Computed values

Q: What does MACE-MPA-0 (machine-learned potential) give for TaVN2 (Pmm2)?
A: The formation enthalpy is -0.96 eV/atom.

Q: What does PBE give for ordered YGa0.5Al0.5N2 (P3m1, #156) (remark: doubtful: it includes the strain energy of another functional's geometry)?
A: The formation enthalpy is -1.07 eV/atom.

Q: What does r2SCAN+rVV10 give for Pb1 S2 Zn1 (P-6m2, #187) (remark: doubtful: it includes the strain energy of another functional's geometry)?
A: The formation enthalpy is -0.58 eV/atom.

Q: What does PET-OMAD-S (machine-learned potential) give for B3 N8 Ta3 (P-6, #174)?
A: The formation enthalpy is -0.68 eV/atom.

Task: estimate the PBEsol result for Fe3IrPt3Ni5 (Pmmm).
Answer: formation enthalpy -0.06 eV/atom

Task: estimate the MACE-MPA-0 (machine-learned potential) result for Cr2 Hf1 N6 Ta3 (Pmm2, #25).
Answer: formation enthalpy -0.94 eV/atom

Q: What does LDA give for N5 Nb4 (I4/m, #87) (remark: doubtful: it includes the strain energy of another functional's geometry)?
A: The formation enthalpy is -1.68 eV/atom.

Task: estimate the SevenNet-0 (machine-learned potential) result for MoWRh3Co3 (P-4m2).
Answer: formation enthalpy -0.13 eV/atom

Task: estimate the LDA result for C1 N3 Ti4 (Pmmm, #47).
Answer: formation enthalpy -1.90 eV/atom

Q: What does r²SCAN give for Al2 La1 O6 Y1 (I-42m, #121)?
A: The formation enthalpy is -3.60 eV/atom.

Task: estimate the PBEsol result for O5 Ta1 V1 (Cmcm, #63).
Answer: formation enthalpy -2.48 eV/atom

Task: estimate the LAK result for Hf3ZrTi2N6 (C2/m) (remark: doubtful: it includes the strain energy of another functional's geometry).
Answer: formation enthalpy -1.80 eV/atom

Task: estimate the RPBE result for PdPtGeSi (Pm) (remark: doubtful: it includes the strain energy of another functional's geometry).
Answer: formation enthalpy -0.46 eV/atom

Q: What does PBE give for yttrium sesquioxide (Y2O3) (R-3c, #167)?
A: The formation enthalpy is -3.56 eV/atom.
Measurements on Y2O3 (C-type, Ia-3) find a formation enthalpy of -1905 kJ/mol.

Task: estimate the PBE result for Si5 Sn1 (P3m1, #156).
Answer: formation enthalpy 0.11 eV/atom

Task: estimate the PBE result for ordered Hf0.5Zr0.5WCr (Imm2, #44) (remark: doubtful: it includes the strain energy of another functional's geometry).
Answer: formation enthalpy -0.09 eV/atom